First-principles data

(101) surface of α-cristobalite SiO2 with 4.9 NH2 groups per nm², band of the rock of CH3 bonded to C (mixed with the C-C stretch of CH3 bonded to C; the 2nd highest in wavenumber of 3 such; 3 modes per cell) at the reacting site after the step N-H* + Hf(NEtMe)4 → N-Hf(NEtMe)3* + HNEtMe, 1.6 nm² per periodic cell | GGA-PBEsol (remark: not checked against measurements; one of several forms of this termination; the product may have lower forms; rough, from few k-points) | infrared intensity (per cell, summed over both in-plane directions): 16 km/mol
otherwise H-passivated Si(001)-(2×1) surface, band of the symmetric Si-B stretch of BH2 bonded to two Si (one mode per cell) at the reacting site after the step B2H6(g) → BH3* + BH3(g) (at the two atoms of one dimer (bare Si and bare Si)), 2.4 nm² per periodic cell | rev-vdW-DF2 (remark: not checked against measurements; the product may have lower forms) | infrared intensity (per cell, field normal to the surface): 0.3 km/mol
β-Si3N4(0001) with surface densities of 6.0 nm⁻² for NH2 and 6.0 nm⁻² for NH, band of the Si-N stretch of NH2 bonded to Si (mixed with the motion of the slab's own bonds; 3 modes per cell) at the reacting site after the step N-H* + SiMe3(NMe2) → N-SiMe2(NMe2)* + CH4, 1.5 nm² per periodic cell | GGA-PBEsol (remark: not checked against measurements; the product may have lower forms) | infrared intensity (per cell, field normal to the surface): 29 km/mol